Calculated properties

Within r²SCAN-D4/SMD//B3LYP-D4, the aqueous cleavage of the Si-Si bond of SiH3-SiH3 (a cluster model of silicon) by F⁻ with NH4⁺ (3 further explicit waters, etchant at 1 mol/L, its parts already together, an alternative to the lowest path found, associative path) (remark: this method missed its lab check; rough, as a constrained structure stands in for a saddle) is found to have a Gibbs energy barrier at 25 °C (largest rise from the reactants or any minimum reached first) of 95.6 kJ/mol.

Within DLPNO-CCSD(T)/CBS//B3LYP-D4 plus ωB97M-V/SMD solvation, F⁻-induced Si–Si bond scission in the silicon model cluster Si(SiH3)(OH)2–SiH3 in water (3 further explicit waters, etchant at 1 mol/L, associative path) (remark: this method missed its lab check) is found to have a Gibbs energy barrier at 25 °C (largest rise from the reactants or any minimum reached first) of 50.5 kJ/mol and a log10 of the Eyring rate per bond in s⁻¹ (25 °C, 1 mol/L of etchant) of 3.9.

Within LC-ωPBE-D3(BJ)/SMD//B3LYP-D4, the aqueous cleavage of the Si-H bond of Si(OH)2F-H by water (3 further explicit waters, in pure water, an alternative to the lowest path found, associative path) (remark: this method missed its lab check) is found to have a Gibbs energy barrier at 25 °C (largest rise from the reactants or any minimum reached first) of 92.9 kJ/mol.

Within LC-ωPBE-D3(BJ)/SMD//B3LYP-D4, aqueous Si–O bond hydrolysis in the SiGe oxide cluster model Si(OH)3-OGe(OH)3 (3 further explicit waters, in pure water, associative path) (remark: this method missed its lab check) is found to have a Gibbs energy barrier at 25 °C (largest rise from the reactants or any minimum reached first) of 76.7 kJ/mol and a log10 of the Eyring rate per bond in s⁻¹ (25 °C, in pure water) of -0.6.

the aqueous cleavage of the Si-C bond of Si(OH)3-CH2SiH3 (a cluster model of SiC or SiCO) by water (helped by NH3) (3 further explicit waters, etchant at 1 mol/L, associative path) was studied in LC-ωPBE-D3(BJ)/SMD//B3LYP-D4 (remark: this method missed its lab check), where its Gibbs energy barrier at 25 °C (largest rise from the reactants or any minimum reached first) equals 147.2 kJ/mol and its log10 of the Eyring rate per bond in s⁻¹ (25 °C, 1 mol/L of etchant) equals -13.0.

the aqueous cleavage of the Si-N bond of Si(OSiH3)2(OH)-NHSiH3 (a cluster model of silicon oxynitride) by acid hydrolysis with H3O⁺ (3 further explicit waters, etchant at 1 mol/L, associative path) was studied in LC-ωPBE-D3(BJ)/SMD//B3LYP-D4 (remark: this method missed its lab check; ωB97M-V's Si-N barriers are far below those from measured etch rates), where its Gibbs energy barrier at 25 °C (largest rise from the reactants or any minimum reached first) equals 52.3 kJ/mol and its log10 of the Eyring rate per bond in s⁻¹ (25 °C, 1 mol/L of etchant) equals 3.6.

the aqueous cleavage of the Si-O bond of Si(OH)2F-OSi(OH)3 (a cluster model of SiO2) by HCl (3 further explicit waters, etchant at 1 mol/L, its parts already together, an alternative to the lowest path found, associative path) was studied in ωB97M-V/SMD//B3LYP-D4 (remark: this method missed its lab check), where its Gibbs energy barrier at 25 °C (largest rise from the reactants or any minimum reached first) equals 88.9 kJ/mol.

the NH3-aided breaking of the Si-Si bond by H2O under aqueous conditions in silicon modeled as the cluster Si(SiH3)(OH)2-SiH3 (3 further explicit waters, etchant at 1 mol/L, associative path) was studied in r²SCAN-D4/SMD//B3LYP-D4 (remark: this method missed its lab check), where its Gibbs energy barrier at 25 °C (largest rise from the reactants or any minimum reached first) equals 43.6 kJ/mol and its log10 of the Eyring rate per bond in s⁻¹ (25 °C, 1 mol/L of etchant) equals 5.2.

Within ωB97M-V/C-PCM//B3LYP-D4, the cleavage by aqueous HF of the Si–N bond of SiF2-NH in cyclic SiF2NH(SiH2NH)2, a cluster model for silicon nitride (3 further explicit waters, etchant at 1 mol/L, associative path) (remark: this method missed its lab check; ωB97M-V's Si-N barriers are far below those from measured etch rates) is found to have a Gibbs energy barrier at 25 °C (largest rise from the reactants or any minimum reached first) of 56.7 kJ/mol and a log10 of the Eyring rate per bond in s⁻¹ (25 °C, 1 mol/L of etchant) of 2.9.

the aqueous ScF2(H2O)-OSc(OH)2(H2O) + HF reaction (Sc–O cleavage, Sc2O3 cluster model) (3 further explicit waters, etchant at 1 mol/L, a path on which the metal first binds the new group) was studied in r²SCAN-D4/SMD//B3LYP-D4 (remark: this method missed its lab check; rough, as its top isn't a saddle; the metal has fewer neighbors than in many solids, so may react far more easily than its film; the metal may hold too few waters; ωB97M-V's barriers on metals are below measured ones; forms with a further bridge, which can be much lower, were left out), where its Gibbs energy barrier at 25 °C (largest rise from the reactants or any minimum reached first) equals 43.7 kJ/mol and its log10 of the Eyring rate per bond in s⁻¹ (25 °C, 1 mol/L of etchant) equals 5.1.

AcOOH-mediated oxidation of the silicon model compound Si(OH)F2–SiH3 at its Si–Si bond in water (3 further explicit waters, etchant at 1 mol/L, multistep oxidation) was studied in PBE0-D3(BJ)/SMD//B3LYP-D4 (remark: this method missed its lab check), where its Gibbs energy barrier at 25 °C (largest rise from the reactants or any minimum reached first) equals 44.0 kJ/mol and its log10 of the Eyring rate per bond in s⁻¹ (25 °C, 1 mol/L of etchant) equals 5.1.

the attack of OH⁻ on Si(OH)3-CH2SiH3 (a cluster representing SiC or SiCO) with Si–C cleavage in water (3 further explicit waters, etchant at 1 mol/L, associative path) was studied in ωB97M-V/SMD//B3LYP-D4 (remark: this method missed its lab check), where its Gibbs energy barrier at 25 °C (largest rise from the reactants or any minimum reached first) equals 96.5 kJ/mol, its log10 of the Eyring rate per bond in s⁻¹ (25 °C, 1 mol/L of etchant) equals -4.1 and its log10 of the second-order Eyring rate constant per bond in L mol⁻¹ s⁻¹ (25 °C, dilute limit) equals -2.9.

Within r²SCAN-D4/SMD//B3LYP-D4, the aqueous Si(OH)3-OSiH3 + HCl reaction (Si–O cleavage, SiO2 cluster model) (3 further explicit waters, etchant at 1 mol/L, its parts already together, associative path) (remark: this method missed its lab check) is found to have a Gibbs energy barrier at 25 °C (largest rise from the reactants or any minimum reached first) of 94.2 kJ/mol and a log10 of the Eyring rate per bond in s⁻¹ (25 °C, 1 mol/L of preassociated etchant) of -3.7.

Within ωB97M-V/SMD//B3LYP-D4, aqueous Al-O scission with the HF/H3O⁺ pair as the etchant (Al(OH)F(H2O)-OAl(OH)2(H2O) cluster for Al2O3) (3 further explicit waters, etchant at 1 mol/L, its parts already together, a path on which the metal first binds the new group) (remark: this method missed its lab check; the metal has fewer neighbors than in many solids, so may react far more easily than its film; the metal may hold too few waters; ωB97M-V's barriers on metals are below measured ones; forms with a further bridge, which can be much lower, were left out) is found to have a Gibbs energy barrier at 25 °C (largest rise from the reactants or any minimum reached first) of 53.6 kJ/mol and a log10 of the Eyring rate per bond in s⁻¹ (25 °C, 1 mol/L of preassociated etchant) of 3.4.

Within r²SCAN-D4/SMD//B3LYP-D4, the aqueous cleavage of the Si-N bond of Si(NH2)2-NH in the ring Si(NH2)2NH(SiH2NH)3 (a cluster model of silicon nitride) by HF (3 further explicit waters, etchant at 1 mol/L, associative path) (remark: this method missed its lab check; probably overstates the barrier, as another protonated group would leave first; ωB97M-V's Si-N barriers are far below those from measured etch rates) is found to have a Gibbs energy barrier at 25 °C (largest rise from the reactants or any minimum reached first) of 52.8 kJ/mol and a log10 of the Eyring rate per bond in s⁻¹ (25 °C, 1 mol/L of etchant) of 3.5.

Within LC-ωPBE-D3(BJ)/SMD//B3LYP-D4, Ga–Sb bond oxidation in Ga(OH)2(H2O)-SbH2 (GaSb cluster model) by aqueous H2O2 (3 further explicit waters, etchant at 1 mol/L, multistep oxidation) (remark: this method missed its lab check; B3LYP-D4 and ωB97M-V disagree, so the saddle may be misplaced; the metal has fewer neighbors than in many solids, so may react far more easily than its film; the metal may hold too few waters; ωB97M-V's barriers on metals are below measured ones) is found to have a Gibbs energy barrier at 25 °C (largest rise from the reactants or any minimum reached first) of 131.2 kJ/mol and a log10 of the Eyring rate per bond in s⁻¹ (25 °C, 1 mol/L of etchant) of -10.2.